Simulation summary

Compound; Functional; ΔHf [eV per atom]
Heusler VFe2Ga; PBEsol; -0.38